Simulation summary

ordered Zn0.5Hg0.5Se0.5S0.25Te0.25 [Pm]
functional: LDA
atomic volume: 25.3 Å^3/atom